Relaxed structures from a DFT study of interstitial O at the (11-21)[1-100] symmetric tilt grain boundary in hcp Ti; one O atom per 0.25 nm² of boundary, pulled along its normal at 0 K with the lateral lattice held, 36-site bicrystal 5.1 Å across at its narrowest with boundaries 13 Å apart

They can include metastable forms, forms that only their symmetry keeps from distorting, and reference structures, such as a clean host or a free molecule. Many lattices were held, and may come from another functional. Learned potentials proposed many of the starting structures, and made any amorphous part.

A periodic cell (36 Ti atoms), relaxed in RPBE with the lattice held, which leaves a tensile stress of 7.5 GPa along z:
36
Lattice="5.1392 0 0 2.5696 4.9171 0 0 0 26.8858" pbc="T T T"
Ti 2.552 0.303 0.185
Ti 3.82 2.914 0.987
Ti 5.52 0.802 1.915
Ti 6.067 3.702 2.595
Ti 2.785 1.514 3.397
Ti 3.646 4.129 4.213
Ti 5.377 1.874 4.799
Ti 6.208 4.523 5.572
Ti 2.866 2.292 6.362
Ti 0.987 0.147 7.08
Ti 5.353 2.83 7.873
Ti 3.614 0.561 8.641
Ti 2.776 3.223 9.227
Ti 1.067 0.919 10.045
Ti 5.498 3.65 10.848
Ti 3.472 1.633 11.526
Ti 2.604 4.44 12.457
Ti 1.304 2.134 13.26
Ti 5.159 4.592 13.628
Ti 3.889 1.982 14.429
Ti 2.189 4.094 15.36
Ti 1.645 1.193 16.039
Ti 4.924 3.379 16.84
Ti 4.061 0.766 17.66
Ti 2.332 3.021 18.245
Ti 1.5 0.373 19.012
Ti 4.845 2.608 19.806
Ti 6.724 4.752 20.524
Ti 2.357 2.067 21.313
Ti 4.094 4.334 22.086
Ti 4.934 1.673 22.672
Ti 6.642 3.974 23.486
Ti 2.214 1.246 24.291
Ti 4.238 3.262 24.97
Ti 5.105 0.455 25.897
Ti 6.406 2.761 26.701

A periodic cell (36 Ti atoms), relaxed in RPBE with the lattice held, which leaves a tensile stress of 10.1 GPa along z:
36
Lattice="5.1392 0 0 2.5696 4.9171 0 0 0 27.6467" pbc="T T T"
Ti 2.548 0.241 0.164
Ti 3.821 2.849 0.993
Ti 0.419 0.744 1.966
Ti 6.02 3.668 2.655
Ti 2.806 1.505 3.502
Ti 3.629 4.119 4.35
Ti 5.394 1.869 4.938
Ti 6.19 4.511 5.73
Ti 2.888 2.29 6.542
Ti 0.966 0.151 7.282
Ti 5.367 2.841 8.1
Ti 3.594 0.568 8.883
Ti 2.789 3.235 9.47
Ti 1.042 0.93 10.328
Ti 5.544 3.69 11.17
Ti 3.432 1.698 11.859
Ti 2.599 4.509 12.834
Ti 1.304 2.201 13.662
Ti 5.159 4.66 13.986
Ti 3.885 2.049 14.816
Ti 7.286 4.155 15.79
Ti 1.688 1.23 16.478
Ti 4.9 3.392 17.322
Ti 4.076 0.779 18.175
Ti 2.311 3.029 18.761
Ti 1.514 0.386 19.549
Ti 4.821 2.611 20.365
Ti 6.743 4.749 21.104
Ti 2.338 2.055 21.918
Ti 4.113 4.33 22.708
Ti 4.915 1.661 23.295
Ti 6.664 3.964 24.149
Ti 2.166 1.207 24.994
Ti 4.274 3.202 25.682
Ti 5.107 0.391 26.656
Ti 6.402 2.699 27.484

A periodic cell (36 Ti atoms), relaxed in RPBE with the lattice held, which leaves a tensile stress of 12.1 GPa along z:
36
Lattice="5.1392 0 0 2.5696 4.9171 0 0 0 28.4076" pbc="T T T"
Ti 2.54 0.141 0.141
Ti 3.818 2.751 0.996
Ti 0.449 0.648 2.005
Ti 5.972 3.59 2.701
Ti 2.828 1.458 3.587
Ti 3.61 4.08 4.47
Ti 5.414 1.848 5.073
Ti 6.17 4.492 5.885
Ti 2.903 2.288 6.716
Ti 0.944 0.149 7.48
Ti 5.386 2.862 8.31
Ti 3.572 0.59 9.123
Ti 2.808 3.276 9.727
Ti 1.017 0.982 10.612
Ti 5.586 3.77 11.499
Ti 3.397 1.797 12.194
Ti 2.599 4.612 13.206
Ti 1.306 2.306 14.059
Ti 5.161 4.765 14.346
Ti 3.884 2.154 15.201
Ti 7.251 4.257 16.211
Ti 1.732 1.312 16.908
Ti 4.873 3.442 17.795
Ti 4.092 0.82 18.677
Ti 2.289 3.053 19.28
Ti 1.531 0.41 20.09
Ti 4.801 2.617 20.922
Ti 6.758 4.757 21.685
Ti 2.316 2.045 22.516
Ti 4.13 4.318 23.327
Ti 4.895 1.632 23.932
Ti 6.684 3.925 24.816
Ti 2.116 1.138 25.703
Ti 4.305 3.109 26.399
Ti 5.103 0.293 27.407
Ti 6.395 2.6 28.263

A periodic cell (36 Ti atoms), relaxed in RPBE with the lattice held, which leaves a tensile stress of 13.6 GPa along z:
36
Lattice="5.1392 0 0 2.5696 4.9171 0 0 0 29.1685" pbc="T T T"
Ti 2.525 0.026 0.141
Ti 3.801 2.632 1.01
Ti 0.455 0.533 2.041
Ti 5.934 3.482 2.741
Ti 2.847 1.37 3.667
Ti 3.586 4.018 4.572
Ti 5.432 1.81 5.212
Ti 6.144 4.472 6.045
Ti 2.92 2.29 6.902
Ti 0.925 0.155 7.687
Ti 5.411 2.892 8.532
Ti 3.558 0.632 9.372
Ti 2.831 3.341 10.012
Ti 0.997 1.073 10.91
Ti 5.618 3.875 11.839
Ti 3.386 1.911 12.543
Ti 2.61 4.727 13.569
Ti 1.315 2.417 14.438
Ti 5.17 4.876 14.725
Ti 3.894 2.27 15.593
Ti 7.241 4.37 16.62
Ti 1.764 1.418 17.324
Ti 4.85 3.531 18.249
Ti 4.114 0.881 19.151
Ti 2.269 3.089 19.794
Ti 1.554 0.429 20.628
Ti 4.783 2.613 21.477
Ti 6.771 4.752 22.262
Ti 2.287 2.017 23.111
Ti 4.145 4.272 23.948
Ti 4.867 1.562 24.591
Ti 6.702 3.828 25.493
Ti 2.078 1.024 26.422
Ti 4.309 2.991 27.123
Ti 5.085 0.173 28.152
Ti 6.379 2.484 29.021

A periodic cell (36 Ti atoms), relaxed in RPBE with the lattice held, which leaves a tensile stress of 14.7 GPa along z:
36
Lattice="5.1392 0 0 2.5696 4.9171 0 0 0 29.9294" pbc="T T T"
Ti 5.083 4.818 0.147
Ti 3.786 2.503 1.024
Ti 0.458 0.406 2.065
Ti 5.902 3.361 2.773
Ti 2.878 1.261 3.742
Ti 3.569 3.95 4.658
Ti 5.456 1.764 5.349
Ti 6.126 4.453 6.2
Ti 2.94 2.29 7.063
Ti 0.924 0.159 7.883
Ti 5.45 2.913 8.746
Ti 3.547 0.686 9.6
Ti 2.867 3.418 10.292
Ti 0.986 1.191 11.21
Ti 5.674 4.01 12.181
Ti 3.401 2.051 12.89
Ti 2.642 4.87 13.933
Ti 1.346 2.556 14.811
Ti 2.63 0.097 15.11
Ti 3.926 2.411 15.989
Ti 7.254 4.508 17.032
Ti 1.814 1.552 17.739
Ti 4.839 3.651 18.707
Ti 4.146 0.963 19.627
Ti 2.256 3.147 20.316
Ti 1.59 0.456 21.17
Ti 4.773 2.618 22.038
Ti 6.79 4.748 22.851
Ti 2.267 1.995 23.715
Ti 4.167 4.223 24.57
Ti 4.847 1.491 25.258
Ti 6.727 3.719 26.176
Ti 2.043 0.901 27.146
Ti 4.31 2.863 27.853
Ti 5.07 0.044 28.894
Ti 6.367 2.359 29.771

A periodic cell (36 Ti atoms), relaxed in RPBE with the lattice held, which leaves a tensile stress of 15.5 GPa along z:
36
Lattice="5.1392 0 0 2.5696 4.9171 0 0 0 30.6904" pbc="T T T"
Ti 5.079 4.671 0.16
Ti 3.777 2.352 1.044
Ti 0.463 0.256 2.089
Ti 5.863 3.22 2.811
Ti 2.91 1.138 3.819
Ti 3.548 3.873 4.753
Ti 5.475 1.707 5.488
Ti 6.099 4.433 6.358
Ti 2.952 2.285 7.236
Ti 0.909 0.168 8.08
Ti 5.472 2.939 8.965
Ti 3.518 0.751 9.837
Ti 2.88 3.504 10.574
Ti 0.95 1.322 11.51
Ti 5.702 4.156 12.514
Ti 3.391 2.203 13.236
Ti 0.079 0.107 14.284
Ti 6.484 2.706 15.169
Ti 2.628 0.246 15.504
Ti 3.932 2.564 16.387
Ti 7.247 4.663 17.43
Ti 1.845 1.7 18.158
Ti 4.802 3.783 19.159
Ti 4.162 1.048 20.093
Ti 2.232 3.211 20.833
Ti 1.62 0.476 21.703
Ti 4.755 2.616 22.594
Ti 6.805 4.731 23.442
Ti 2.245 1.962 24.318
Ti 4.184 4.159 25.186
Ti 4.832 1.411 25.921
Ti 6.761 3.596 26.854
Ti 2.006 0.762 27.86
Ti 4.316 2.714 28.583
Ti 7.629 4.813 29.628
Ti 1.226 2.214 30.513

A periodic cell (36 Ti atoms), relaxed in RPBE with the lattice held, which leaves a tensile stress of 16.1 GPa along z:
36
Lattice="5.1392 0 0 2.5696 4.9171 0 0 0 31.4513" pbc="T T T"
Ti 5.091 4.56 0.248
Ti 3.731 2.245 1.134
Ti 0.441 0.153 2.142
Ti 5.827 3.099 2.91
Ti 2.951 1.029 3.934
Ti 3.527 3.814 4.868
Ti 5.479 1.661 5.657
Ti 6.075 4.413 6.526
Ti 2.959 2.281 7.412
Ti 0.894 0.174 8.298
Ti 5.487 2.963 9.183
Ti 3.512 0.799 10.055
Ti 2.895 3.565 10.843
Ti 0.906 1.43 11.775
Ti 5.731 4.275 12.799
Ti 3.407 2.303 13.562
Ti 0.124 0.213 14.57
Ti 6.471 2.816 15.459
Ti 2.617 0.359 15.973
Ti 3.977 2.675 16.858
Ti 7.271 4.768 17.865
Ti 1.878 1.827 18.632
Ti 4.764 3.897 19.652
Ti 4.185 1.113 20.588
Ti 2.229 3.263 21.376
Ti 1.636 0.509 22.247
Ti 4.753 2.639 23.135
Ti 6.817 4.744 24.02
Ti 2.222 1.958 24.905
Ti 4.198 4.123 25.777
Ti 4.812 1.356 26.567
Ti 6.807 3.487 27.499
Ti 1.976 0.641 28.525
Ti 4.299 2.613 29.29
Ti 7.585 4.705 30.297
Ti 1.238 2.103 31.184

A periodic cell (36 Ti atoms), relaxed in RPBE with the lattice held, which leaves a tensile stress of 15.3 GPa along z:
36
Lattice="5.1392 0 0 2.5696 4.9171 0 0 0 32.2122" pbc="T T T"
Ti 6.116 1.975 0.066
Ti 5.315 4.644 0.713
Ti 3.598 2.399 1.595
Ti 0.376 0.233 2.361
Ti 5.947 3.085 3.236
Ti 2.978 1.033 4.244
Ti 3.503 3.833 5.079
Ti 5.455 1.674 5.894
Ti 6.099 4.417 6.748
Ti 2.97 2.288 7.602
Ti 0.909 0.18 8.488
Ti 5.485 2.968 9.344
Ti 3.563 0.793 10.195
Ti 2.943 3.55 11.008
Ti 0.898 1.431 11.844
Ti 5.639 4.298 12.858
Ti 3.497 2.232 13.728
Ti 0.27 0.064 14.489
Ti 6.262 2.731 15.379
Ti 2.895 0.485 16.009
Ti 3.68 3.113 16.896
Ti 4.525 0.075 18.435
Ti 2.23 1.807 19.138
Ti 4.169 3.955 20.084
Ti 4.251 0.947 21.193
Ti 2.217 3.032 22.081
Ti 1.576 0.323 22.928
Ti 4.847 2.57 23.751
Ti 6.69 4.814 24.54
Ti 2.249 2.141 25.37
Ti 4.182 4.343 26.211
Ti 4.711 1.504 27.109
Ti 2.241 3.415 28.222
Ti 1.612 0.643 29.15
Ti 4.449 2.362 29.874
Ti 2.753 4.266 31.41

A periodic cell (36 Ti atoms), relaxed in RPBE with the lattice held, which leaves a tensile stress of 15.9 GPa along z:
36
Lattice="5.1392 0 0 2.5696 4.9171 0 0 0 32.9731" pbc="T T T"
Ti 6.072 1.857 0.118
Ti 5.328 4.532 0.776
Ti 3.577 2.297 1.672
Ti 0.377 0.134 2.427
Ti 5.918 2.99 3.327
Ti 2.991 0.957 4.359
Ti 3.485 3.772 5.203
Ti 5.453 1.626 6.042
Ti 6.072 4.386 6.907
Ti 2.978 2.278 7.775
Ti 0.874 0.19 8.697
Ti 5.489 3 9.565
Ti 3.538 0.843 10.429
Ti 2.937 3.614 11.269
Ti 0.86 1.512 12.113
Ti 5.64 4.393 13.143
Ti 3.478 2.328 14.041
Ti 0.273 0.162 14.796
Ti 6.231 2.843 15.691
Ti 2.917 0.6 16.347
Ti 3.645 3.258 17.258
Ti 4.524 0.227 18.878
Ti 2.249 1.945 19.619
Ti 4.152 4.086 20.562
Ti 4.29 1.05 21.643
Ti 2.226 3.114 22.594
Ti 1.617 0.368 23.447
Ti 4.826 2.582 24.305
Ti 6.733 4.783 25.142
Ti 2.236 2.08 25.999
Ti 4.193 4.254 26.85
Ti 4.699 1.402 27.802
Ti 2.267 3.284 28.883
Ti 1.603 0.51 29.826
Ti 4.463 2.226 30.566
Ti 2.775 4.117 32.187

A periodic cell (36 Ti atoms), relaxed in RPBE with the lattice held, which leaves a tensile stress of 16.3 GPa along z:
36
Lattice="5.1392 0 0 2.5696 4.9171 0 0 0 31.8317" pbc="T T T"
Ti 5.085 4.504 0.253
Ti 3.714 2.189 1.161
Ti 0.467 0.123 2.182
Ti 5.782 3.081 2.955
Ti 2.97 1.004 3.996
Ti 3.529 3.807 4.933
Ti 5.485 1.656 5.737
Ti 6.071 4.414 6.606
Ti 2.965 2.286 7.497
Ti 0.89 0.188 8.4
Ti 5.5 2.98 9.288
Ti 3.519 0.825 10.156
Ti 2.907 3.591 10.971
Ti 0.886 1.477 11.9
Ti 5.761 4.331 12.924
Ti 3.424 2.354 13.731
Ti 0.153 0.261 14.711
Ti 6.446 2.876 15.598
Ti 2.625 0.435 16.168
Ti 3.978 2.758 17.068
Ti 7.241 4.826 18.095
Ti 1.92 1.864 18.871
Ti 4.728 3.936 19.903
Ti 4.173 1.13 20.843
Ti 2.217 3.278 21.651
Ti 1.635 0.516 22.521
Ti 4.734 2.64 23.411
Ti 6.811 4.739 24.319
Ti 2.197 1.942 25.209
Ti 4.184 4.096 26.077
Ti 4.795 1.328 26.892
Ti 6.816 3.443 27.823
Ti 1.946 0.589 28.841
Ti 4.275 2.567 29.644
Ti 7.559 4.661 30.629
Ti 1.251 2.053 31.513

A periodic cell (36 Ti atoms), relaxed in RPBE with the lattice held, which leaves a tensile stress of 15.1 GPa along z:
36
Lattice="5.1392 0 0 2.5696 4.9171 0 0 0 32.022" pbc="T T T"
Ti 3.962 1.809 0.892
Ti 0.662 0.077 2.421
Ti 5.484 3.205 3.046
Ti 3.55 1.068 4.077
Ti 3.566 4.096 5.169
Ti 5.578 2.012 5.994
Ti 6.207 4.754 6.894
Ti 3.039 2.578 7.737
Ti 1.047 0.43 8.574
Ti 5.561 3.167 9.44
Ti 3.656 0.968 10.259
Ti 3.021 3.701 11.059
Ti 1.001 1.557 11.901
Ti 5.709 4.393 12.88
Ti 3.602 2.31 13.744
Ti 0.332 0.112 14.503
Ti 6.342 2.768 15.374
Ti 2.95 0.502 15.971
Ti 3.742 3.113 16.904
Ti 7.04 4.839 18.437
Ti 2.221 1.714 19.06
Ti 4.157 3.851 20.092
Ti 4.135 0.824 21.185
Ti 2.126 2.91 22.004
Ti 1.493 0.172 22.905
Ti 4.668 2.35 23.745
Ti 6.656 4.5 24.579
Ti 2.144 1.762 25.446
Ti 4.051 3.96 26.265
Ti 4.684 1.225 27.065
Ti 6.705 3.369 27.91
Ti 1.994 0.531 28.886
Ti 4.102 2.613 29.749
Ti 7.374 4.811 30.512
Ti 1.365 2.153 31.38
Ti 4.757 4.42 31.978
